Computed values

| formula | symmetry | system | method | density of states within about 0.4 eV of the Fermi level [states/eV per atom] |
|---|---|---|---|---|
| ordered SrCu₂As₀.₅Sb₁.₅ | P4̄m2 | neutral point defect V_Cu (site 2 of 3), 30-atom supercell | r2SCAN meta-GGA | 0.329 |
| BaLaTi₂O₅ | P4/mmm | point defect Ca_Ba, substituted fraction x = 1/4 | HSE06 hybrid DFT | 0.264 |
| ZrTaNb₂ | P4/mmm | point defect W_Nb, dopant: W, 12.5% | DFT (PBEsol) | 1.437 |
| SrSnS₂F | P4/nmm | - | SCAN+rVV10 | 0.172 |